First-principles data

Ag2CdSiSSe3 in Cm, (010)-oriented surface, 8.2 Å thick film by DFT-r2SCAN → ionization potential (IP) 5.99 eV